First-principles data

crystal  space group  case  theory  remark  result
MgCrN2  #194  -  PBEsol+DMFT  -  largest persistent d-electron local moment in the paramagnet 0.101 μ_B; max. instantaneous d moment 1.833 μ_B
SrNi2Ge  #166  -  PBEsol+DMFT  -  largest persistent d-electron local moment in the paramagnet 0.064 μ_B; max. instantaneous d moment 0.943 μ_B; m*/m_band 1.255
Zr2Mn2Co2SnPb  Pmn21  2 + 2 superlattice  PBEsol+DMFT  doubtful: the result may owe much to the strain of another method's geometry  largest persistent d-electron local moment in the paramagnet 3.003 μ_B; max. instantaneous d moment 3.239 μ_B
Hf4PdCu  #65  -  PBEsol+DMFT  -  largest persistent d-electron local moment in the paramagnet 0.017 μ_B; max. instantaneous d moment 0.786 μ_B; m*/m_band 1.004
Ru3Co2Cu  #156  -  PBEsol+DMFT  -  largest persistent d-electron local moment in the paramagnet 0.919 μ_B; max. instantaneous d moment 1.662 μ_B; m*/m_band 2.012
VGe2  #139  -  PBEsol+DMFT  -  largest persistent d-electron local moment in the paramagnet 0.206 μ_B; max. instantaneous d moment 1.903 μ_B; m*/m_band 1.252
WNiRh  #38  1/1 superlattice  PBEsol+DMFT  -  largest persistent d-electron local moment in the paramagnet 0.078 μ_B; max. instantaneous d moment 1.261 μ_B; m*/m_band 1.200
Pd3Pb  #221  -  PBEsol+DMFT  -  largest persistent d-electron local moment in the paramagnet 0.011 μ_B; max. instantaneous d moment 0.663 μ_B; m*/m_band 1.031